PBEsol run on CuAu-type In0.5Ga0.5P finished: energy of mixing from GaP and InP in the F-43m structure = 24.39 meV/atom